Task: estimate the DFT-PBEsol result for Ce2S2Cl5 in Cmmm.
Answer: theoretical density 2.866 g/cm3, average nearest-neighbour interatomic distance 2.680 angstrom, unit cell dimension a 8.398 angstrom, b lattice parameter 13.71 angstrom, unit-cell parameter c 5.253 angstrom and mean S-site bond distance (CN = 2) 2.629 angstrom

Q: What does DFT-HSE06 give for Sn2Cd2S3Se in P4/mmm (remark: doubtful: it includes the strain energy of another functional's geometry)?
A: The heat of formation is -0.43 eV/atom.

Q: What does DFT-r2SCAN give for TiSi2C3 in P3m1 (at 6 gigapascals)?
A: The unit cell dimension a is 3.117 angstrom, the unit-cell parameter c is 15.57 angstrom, the theoretical density is 3.552 g/cm3, the average nearest-neighbour interatomic distance is 1.901 angstrom and the mean Ti-site bond distance (CN = 4) is 1.984 angstrom.

Task: estimate the DFT-HSE06 result for In6Al3GaP10 in Pm (-1.5% biaxial strain in the (100) plane).
Answer: calculated direct band gap 1.909 eV, harmonic average of the effective mass of holes over crystal directions 0.271 mₑ, energy relative to the unstrained structure 5.139 meV per atom and average in-plane normal stress (+ tensile, − compressive) -2.520 GPa

Q: What does DFT-HSE06 give for Li7In in P-1?
A: The cell volume per atom is 19.2 Å^3/atom.

Task: estimate the SevenNet-l3i5+D3(BJ) (machine-learned potential) result for Mg3ZnSn2Si2O12 in P1.
Answer: cell volume per atom 11.3 Å^3/atom

Q: What does DFT-PBEsol give for Au2AlGaSSe3 in P1?
A: The total (electronic + ionic) dielectric constant is 11.7.

Task: estimate the MS0 result for NbVBr6 in Fm-3m.
Answer: density of states within about 0.2 eV of the Fermi energy 0.572 states/eV per atom, spin polarization P close to the Fermi level -99.87 % and largest on-site spin moment 2.600 Bohr magnetons

Task: estimate the PET-OMat-S (machine-learned potential) result for Ir3PdNi4 in Pmm2.
Answer: G_VRH 103.1 GPa, isotropic Young's modulus in the Voigt–Reuss–Hill (VRH) scheme 269.0 GPa, Poisson's ratio (Voigt–Reuss–Hill average) 0.305, vL (polycrystal) 4.990 km/s, speed of sound (shear waves, polycrystal) 2.643 km/s and ΘD (elastic) 374.9 K

Task: estimate the DFT-PBEsol result for RaSnCl6 in R-3 (remark: without LO-TO splitting).
Answer: top zone-centre optical mode 300 cm^-1

Q: What does DFT-HSE06 give for Cu2ZnGaTe4 in I-4 (+1% strain applied along the [100] axis)?
A: The calculated energy gap is 0.00 eV.

Q: What does DFT-PBEsol give for EuAg2GeSi in I4mm?
A: The heat of formation is -0.44 eV/atom.